First-principles data

When a Ga atom (bonded to 4 O at 1.83 to 1.86 Å) in InGaZnO4 (amorphous, low density, 5.24 g/cm³) (defect-free quenched configuration #2) is calculated with LAK on r2SCAN geometries (remark: such values missed their lab check; a learned potential made the glass), the C_Q(⁷¹Ga) is 12.6 MHz.
When a Ga atom (bonded to 5 O at 1.91 to 2.07 Å) in In-Ga-O in the amorphous phase (In:Ga at. ratio 1:5) (defect-free quenched configuration #1) is calculated with r2SCAN with semicore states (remark: such values missed their lab check; a learned potential made the glass), the C_Q(⁷¹Ga) is 17.7 MHz.
We ran LAK on r2SCAN geometries on a Ga atom (bonded to 4 O; 2.99 Å from the defect) at interstitial H (charge -1; as H on metal; nearest metals Ga at 1.6 Å, Ga at 2.1 Å, Ga at 3.0 Å, Ga at 3.1 Å and Zn at 3.3 Å) in Ga-Zn-O in the amorphous phase (Ga:Zn at. ratio 5:1) (remark: such values missed their lab check; a learned potential made the glass; usually not the lowest form at this charge; includes a lasting rearrangement of the glass) and found that its C_Q(⁷¹Ga) is 14.7 MHz.
When a Ga atom (bonded to 4 O; 3.48 Å from the defect) at an O vacancy holding two H (charge 0; as two H on metals; the missing O was bonded to 3 In; nearest metals In at 2.0 Å, In at 2.2 Å, In at 2.3 Å, Ga at 3.0 Å and Zn at 3.1 Å) in In-Ga-Zn oxide (amorphous, 4:2:3 metal atomic ratio) is calculated with HSE06 on r2SCAN geometries (remark: such values missed their lab check; a learned potential made the glass), the C_Q(⁷¹Ga) is 20.7 MHz.